DFT results

trigonal RuCoAg$_{2}$Al$_{6}$ (space group P3m1, No. 156), (10$\bar{1}$0) plane strained biaxially by -3.6%, remaining dimensions unchanged / SevenNet-l3i5 (machine-learned potential) / strain energy E$_{s}$: 44.79 meV atom⁻¹ / mean in-plane stress σ$_{∥}$ (positive = tensile): -13.62 GPa
triclinic C$_{14}$H$_{14}$N$_{4}$O$_{4}$ (space group P$\bar{1}$, No. 2), ε$_{biax}$ = +1.5% in the (100) plane / rVV10 / strain energy E$_{s}$: 0.168 meV atom⁻¹ / mean in-plane stress σ$_{∥}$ (positive = tensile): 0.139 GPa
Au, +2.4% [110] uniaxial strain / DFT (LDA) (remark: doubtful: the k-mesh, or the interpolation on it, may be too coarse) / strain energy E$_{s}$: -0.480 meV atom⁻¹ / σ$_{uniaxial}$ (tensile > 0): 0.384 GPa
Pb6S2SeTe3 (space group Pmmm), +1.5% biaxial strain in the (001) plane / r²SCAN+rVV10 / strain energy E$_{s}$: 4.066 meV atom⁻¹ / mean in-plane stress σ$_{∥}$ (positive = tensile): 1.365 GPa
LiCa2AgCl6 (space group R3), -1% biaxial strain in the (0001) plane / AM05 / strain energy E$_{s}$: 0.616 meV atom⁻¹ / mean in-plane stress σ$_{∥}$ (positive = tensile): -0.409 GPa
tetragonal SmAsSe (space group P4/nmm, No. 129), (001) plane strained biaxially by -3.6%, remaining dimensions unchanged / SevenNet-0 (machine-learned potential) / strain energy E$_{s}$: 39.17 meV atom⁻¹ / mean in-plane stress σ$_{∥}$ (positive = tensile): -7.943 GPa
orthorhombic MgZn$_{4}$O$_{5}$ (space group Immm, No. 71), ε$_{biax}$ = -1% in the (001) plane / MACE-MPA-0+D3(BJ) (machine-learned potential) / strain energy E$_{s}$: 1.973 meV atom⁻¹ / mean in-plane stress σ$_{∥}$ (positive = tensile): -3.227 GPa
tetragonal HfFeAl$_{5}$ (space group P4/mmm, No. 123), (110) plane strained biaxially by -3.6%, remaining dimensions unchanged / DFT-r2SCAN (remark: doubtful) / strain energy E$_{s}$: 42.95 meV atom⁻¹
NiVO4 (space group Imma), -2.4% biaxial strain in the (001) plane / DFT-PBEsol (remark: doubtful) / strain energy E$_{s}$: 19.29 meV atom⁻¹ / mean in-plane stress σ$_{∥}$ (positive = tensile): -14.30 GPa
hexagonal Li$_{3}$N (space group P6/mmm, No. 191), (0001) plane strained biaxially by +2%, remaining dimensions unchanged / DFT (LDA) / strain energy E$_{s}$: 4.554 meV atom⁻¹ / mean in-plane stress σ$_{∥}$ (positive = tensile): 3.229 GPa
Zr2CoNiSi2 (space group C2/m), +0.75% uniaxial strain along [100] / PET-OMat-S (machine-learned potential) / strain energy E$_{s}$: 0.547 meV atom⁻¹ / σ$_{uniaxial}$ (tensile > 0): 1.647 GPa
hexagonal FeCo$_{3}$Ni$_{3}$ (space group P6$_{3}$/m, No. 176), (0001) plane strained biaxially by -3.6%, remaining dimensions unchanged / MACE-MPA-0 (machine-learned potential) / strain energy E$_{s}$: 50.09 meV atom⁻¹ / mean in-plane stress σ$_{∥}$ (positive = tensile): -22.70 GPa
Sc6BC (space group P2/m), -0.8% biaxial strain in the (001) plane / PET-MAD-S 1.6 (machine-learned potential) / strain energy E$_{s}$: 1.271 meV atom⁻¹ / mean in-plane stress σ$_{∥}$ (positive = tensile): -1.256 GPa
orthorhombic AgCu$_{2}$O$_{4}$ (space group Imma, No. 74), ε$_{biax}$ = -1.5% in the (010) plane / PET-OMat-S (machine-learned potential) / strain energy E$_{s}$: 2.471 meV atom⁻¹ / mean in-plane stress σ$_{∥}$ (positive = tensile): -2.000 GPa
rhombohedral In$_{6}$WO$_{12}$ (space group R$\bar{3}$, No. 148), ε$_{biax}$ = -1.5% in the (11$\bar{2}$0) plane / PET-MAD-S 1.6 (machine-learned potential) / strain energy E$_{s}$: 4.594 meV atom⁻¹ / mean in-plane stress σ$_{∥}$ (positive = tensile): -3.912 GPa
hexagonal Ni$_{7}$Sn (space group P$\bar{6}$m2, No. 187), ε$_{biax}$ = -3.6% in the (0001) plane / SevenNet-0 (machine-learned potential) / strain energy E$_{s}$: 37.48 meV atom⁻¹ / mean in-plane stress σ$_{∥}$ (positive = tensile): -15.62 GPa
trigonal RuNi$_{2}$Al$_{3}$ (space group P$\bar{3}$m1, No. 164), ε$_{biax}$ = +1.5% in the (11$\bar{2}$0) plane / MACE-MPA-0 (machine-learned potential) / strain energy E$_{s}$: 5.458 meV atom⁻¹ / mean in-plane stress σ$_{∥}$ (positive = tensile): 4.450 GPa
monoclinic RuO$_{4}$ (space group C2/c, No. 15), ε$_{biax}$ = +1% in the (001) plane / PET-OMat-S+D3(BJ) (machine-learned potential) / strain energy E$_{s}$: 0.320 meV atom⁻¹ / mean in-plane stress σ$_{∥}$ (positive = tensile): 0.306 GPa
monoclinic In$_{2}$Ga$_{2}$BAs$_{5}$ (space group Cm, No. 8), +2% [100] uniaxial strain / DFT-PBEsol / strain energy E$_{s}$: 3.289 meV atom⁻¹ / σ$_{uniaxial}$ (tensile > 0): 2.337 GPa
monoclinic Ga$_{4}$AlSb$_{5}$ (space group Cm, No. 8), ε$_{biax}$ = +0.8% in the (11$\bar{2}$0) plane / DFT-r2SCAN / strain energy E$_{s}$: 1.253 meV atom⁻¹ / mean in-plane stress σ$_{∥}$ (positive = tensile): 0.922 GPa
monoclinic AgZnGaS$_{3}$ (space group Cm, No. 8), ε$_{biax}$ = +2% in the (001) plane / DFT-r2SCAN / strain energy E$_{s}$: 4.549 meV atom⁻¹ / mean in-plane stress σ$_{∥}$ (positive = tensile): 1.806 GPa
monoclinic Ti$_{12}$FeCo$_{3}$ (space group C2/m, No. 12), ε$_{biax}$ = -2% in the (001) plane / PET-OMat-S (machine-learned potential) / strain energy E$_{s}$: 7.821 meV atom⁻¹ / mean in-plane stress σ$_{∥}$ (positive = tensile): -4.231 GPa
hexagonal Ti$_{3}$Cu$_{2}$In$_{3}$ (space group P$\bar{6}$2m, No. 189), (0001) plane strained biaxially by +1.6%, remaining dimensions unchanged / SevenNet-l3i5 (machine-learned potential) / strain energy E$_{s}$: 5.753 meV atom⁻¹ / mean in-plane stress σ$_{∥}$ (positive = tensile): 3.116 GPa
monoclinic Ag$_{2}$CuIn$_{2}$ (space group C2/m, No. 12), ε$_{biax}$ = +3% in the (010) plane / PET-MAD-S 1.6 (machine-learned potential) / strain energy E$_{s}$: 8.117 meV atom⁻¹ / mean in-plane stress σ$_{∥}$ (positive = tensile): 2.293 GPa
monoclinic CsRbK$_{2}$Pt$_{2}$Te$_{4}$ (space group C2, No. 5), ε$_{biax}$ = -1% in the (010) plane / DFT-PBEsol / strain energy E$_{s}$: 1.420 meV atom⁻¹ / mean in-plane stress σ$_{∥}$ (positive = tensile): -0.678 GPa
ZrHf4Co (space group P4/mmm), -2.4% uniaxial strain along [001] / SevenNet-l3i5 (machine-learned potential) / strain energy E$_{s}$: 2.425 meV atom⁻¹ / σ$_{uniaxial}$ (tensile > 0): -1.636 GPa
tetragonal Sc$_{2}$HfTiRu$_{2}$Co$_{2}$ (space group P4mm, No. 99), strained +2.25% in shear between [001] and [110] / CHGNet 0.3.0 (machine-learned potential) / strain energy E$_{s}$: 0.377 meV atom⁻¹ / shear stress σ$_{s}$: 0.343 GPa
Sr2IrPtGa4 (space group Amm2), +1.5% biaxial strain in the (001) plane / PET-MAD-S 1.6 (machine-learned potential) / strain energy E$_{s}$: 4.481 meV atom⁻¹ / mean in-plane stress σ$_{∥}$ (positive = tensile): 2.201 GPa
monoclinic InSbF$_{6}$ (space group C2/m, No. 12), -3% [100] uniaxial strain / PET-MAD-S 1.6 (machine-learned potential) / strain energy E$_{s}$: 0.986 meV atom⁻¹ / σ$_{uniaxial}$ (tensile > 0): -0.615 GPa
hexagonal Ti$_{3}$Co$_{3}$GeSi$_{2}$ (space group P$\bar{6}$, No. 174), +3% [0001] uniaxial strain / SevenNet-0 (machine-learned potential) / strain energy E$_{s}$: 4.233 meV atom⁻¹ / σ$_{uniaxial}$ (tensile > 0): 3.595 GPa
ScTaO4 (space group Cmmm), -2% uniaxial strain along [010] / DFT-PBEsol / strain energy E$_{s}$: 4.789 meV atom⁻¹ / σ$_{uniaxial}$ (tensile > 0): -6.282 GPa
LiFeBr2I2 (space group C2), -0.75% biaxial strain in the (001) plane / SevenNet-0 (machine-learned potential) / strain energy E$_{s}$: 0.200 meV atom⁻¹ / mean in-plane stress σ$_{∥}$ (positive = tensile): -0.116 GPa